Calculated properties

DFT (LDA) run on AlCl3, sheet, under +1% of biaxial strain in its plane finished: ionization potential = 7.78 eV
DFT-PBE run on Y4O4BrCl3 (space group I4mm) finished: density = 4.043 g/cm³, mean distance to the nearest neighbour = 2.518 Å, lattice constant a = 5.391 Å, lattice constant c = 17.13 Å, mean distance from Cl to its 18 nearest neighbours = 3.664 Å, mean distance from Br to its 18 nearest neighbours = 3.702 Å
r2SCAN+D4 run on gamma-CuBr finished: shear modulus (Hill average) = 10.94 GPa, Young's modulus (Hill average) = 30.68 GPa, elastic constant C11 = 60.02 GPa, elastic constant C12 = 48.10 GPa, elastic constant C44 = 16.42 GPa, Poisson's ratio (Hill average) = 0.402 [measured: C11 = 43.5 GPa, C12 = 34.9 GPa, C44 = 14.7 GPa]
MACE-MPA-0 (machine-learned potential) run on SrFePdGe2 (space group I-4m2, tetragonal) finished: volume = 19.4 Å³ per atom
DFT-PBE run on Si2N2O (space group Cmc21, orthorhombic), (010) facet, 8.3 Å thin film (remark: doubtful: it includes the strain energy of another functional's geometry) finished: surface energy = 2.03 J/m²
DFT-PBE run on Pb4SnSeTe2S2 (space group Imm2) (remark: doubtful: the cell and its end members may not have kept one structure) finished: energy of mixing from Pb4SnSeTe4 and Pb4SnSeS4 in the Imm2 structure = 35.03 meV/atom
DFT (LDA) run on W3MoS8 (space group P-6m2, hexagonal), neutral missing tungsten atom (site 2 of 2), 36 atoms per supercell, pure elements as reference (remark: doubtful: it includes the strain energy of another functional's geometry) finished: formation energy = 6.03 eV
PBE+D3(BJ) run on orthorhombic KO4Cl, (001) facet, 7.3 Å thin film finished: ionization potential = 7.52 eV
DFT-PBEsol run on In2GaAl2AsSb4 (space group C2) finished: formation energy = -0.12 eV per atom
LAK run on B2 GdAg finished: net magnetic moment = 3.72 μB per atom
DFT-PBEsol run on hexagonal diamond Si (space group P63/mmc, hexagonal), (10-10) facet, H-terminated 13.3 Å slab finished: computed smallest direct gap = 0.572 eV [measured: bulk Si (phase not stated): smallest direct gap = 3.4 eV (4 K)]
PET-OMat-S+D3(BJ) (machine-learned potential) run on MoSeTe (space group P63mc, hexagonal), free-standing 2D crystal, 4 monolayers finished: cleavage energy = 0.61 J/m²
DFT-PBEsol run on YSc3AlN5 (space group Imm2, orthorhombic) finished: computed band gap = 0.15 eV
hybrid DFT (HSE06) run on RuNiSi2 (space group Pmn21, orthorhombic), (100) facet, 7.5 Å thin film finished: computed band gap = 0.00 eV
PBE+D3(BJ) run on alpha-MgCl2 (space group R-3m, rhombohedral), free-standing 2D crystal, 3 monolayers (remark: doubtful) finished: mean spacing of the layers = 5.862 Å
DFT-PBE run on ScAlN2 (space group R-3m, rhombohedral), (11-20) facet, 6.1 Å thin film finished: surface energy = 2.33 J/m²
DFT (LDA) run on Mo4SSe7 (space group P3m1, trigonal), neutral selenium on the molybdenum site (site 4 of 4), 36 atoms per supercell, pure elements as reference (remark: doubtful: it includes the strain energy of another functional's geometry) finished: formation energy = 4.83 eV
PET-MAD-S 1.6 (machine-learned potential) run on Ta2MoC3 (space group C2/m, monoclinic) finished: volume = 10.8 Å³ per atom
hybrid DFT (HSE06) run on Pb2HfTiO6 (space group P4mm), neutral Hf vacancy, 40-atom cell (remark: doubtful) finished: computed widest gap near the Fermi level = 1.713 eV
DFT-PBEsol run on TiMo (space group Cmmm, orthorhombic), (010) facet, 18.4 Å thin film finished: computed band gap = 0.00 eV
DFT (r2SCAN) run on ScAl3O6 (space group R3, rhombohedral), nitrogen incorporated on the oxygen sublattice (site 2 of 2), N doping level: 8.33% finished: net spin moment of the cell = 1 μB
DFT-PBEsol run on alumotantite (AlTaO4), (010) facet, 11.3 Å thin film finished: computed band gap = 3.37 eV
rev-vdW-DF2 run on Pd4S (space group P-421c, tetragonal), (001) facet, 11.1 Å thin film finished: work function = 4.70 eV
rev-vdW-DF2 run on Cd2ZnS3 (space group P3m1), Mn substituting for Zn, 1 in 4 finished: net spin moment of the cell = 5 μB, largest spin moment on one atom = 4.226 μB
DFT-PBEsol run on HgZnTe2 (space group R3m) finished: volume = 31.0 Å³ per atom
DFT-PBE run on EuGe2-type SrGe2, neutral missing strontium atom, strontium-rich, 27 atoms/cell finished: formation energy = 2.51 eV
vdW-DF2 run on B2 TiRu finished: density of states within about 0.4 eV of the Fermi level = 0.379 states/eV per atom
PBE+D3(BJ) run on SnGeS4 (space group P3m1, trigonal), neutral tin on the germanium site, 24 atoms per supercell, pure elements as reference finished: formation energy = -0.60 eV
DFT-PBE run on Ga5P4As (space group I-4, tetragonal), antimony incorporated on the arsenic sublattice, sublattice concentration 1/4 finished: substitution energy = 0.70 eV
revPBE+D3(BJ) run on wurtzite MgO (space group P63mc, hexagonal), (11-20) facet, 9.9 Å thin film finished: ionization potential = 5.36 eV [measured: MgO (Fm-3m): ionisation energy = 9.1 eV (UPS)]
SCAN run on Ti4Si3Ge (space group Fmmm, orthorhombic) (remark: doubtful: it includes the strain energy of another functional's geometry) finished: formation energy = -0.52 eV per atom
PET-OMat-S (machine-learned potential) run on IrCo4 (space group C2/m, monoclinic), (001) facet, 16.1 Å thin film finished: surface energy = 2.70 J/m²